DFT results

SnTe<sub>2</sub>(0001) surface in P-3m1, No. 164, 17.1 Å thick film / HISS / density of states within about 0.2 eV of the Fermi level: 0.429 states/eV per atom
Ba2Au3 in R-3m, (11-20) surface, 11.9 Å film / GGA-PBEsol / density of states within about 0.2 eV of the Fermi level: 0.471 states/eV per atom
LaPtPdIn in R3m, (11-20) surface, 9.2 Å film / HSE12s+SOC / density of states within about 0.2 eV of the Fermi level: 0.524 states/eV per atom
MgRh2Ni in I-4m2, (100) surface, 3.7 Å film / HSE06 / density of states within about 0.2 eV of the Fermi level: 0.436 states/eV per atom